Simulation summary

According to r²SCAN, rutile MgF2 has a shear modulus of 55 GPa and a Young's modulus of 141 GPa. Experiment gives MgF2 (P42/mnm) a shear modulus of 54.66 GPa (tetragonal) and a Young's modulus of 140 GPa (single crystal).

At the r²SCAN level, ScBe4C2N (R3m) shows a shear modulus of 200 GPa and a Young's modulus of 451 GPa.

At the r²SCAN level, Nb3Mn (Immm) shows a shear modulus of 62 GPa and a Young's modulus of 168 GPa.

At the r²SCAN level, Zr3Co (Cmcm) shows a shear modulus of 40 GPa and a Young's modulus of 105 GPa.

At the r2SCAN+rVV10 level, pyrite-type OsSe2 shows a shear modulus of 121 GPa and a Young's modulus of 295 GPa.

According to r2SCAN+U, Mn3MoO6 (R3) has a shear modulus of 50 GPa and a Young's modulus of 133 GPa.

At the r2SCAN+rVV10 level, Ba3SbAs (Pnma) shows a shear modulus of 11 GPa and a Young's modulus of 29 GPa.

At the r²SCAN level, LuAlB2O6 (C2/c) shows a shear modulus of 151 GPa and a Young's modulus of 373 GPa.